Calculated properties

Within r2SCAN+rVV10, an O atom (in C10H18HfNO; bonded to C and Hf; accepting an H bond from O) of the adsorbed product of the step O-Hf(C5H5)(NMe2)2* + iPrOH → O-Hf(C5H5)(NMe2)(OiPr)* + HNMe2 (earlier: HfCp(NMe2)3 binds at O-H and loses NMe2 as HNMe2) on α-cristobalite SiO2(101) with 4.9 single silanols per nm² (coverage 0.61 per nm²) (remark: the product may have lower forms) is found to have an O-C bond distance of 1.43 Å, an O-Hf bond distance of 1.95 Å, a H-to-acceptor distance in the hydrogen bond received from oxygen of 1.75 Å and a z − z(top heavy atom of the adsorbate-free surface) of 1.7 Å.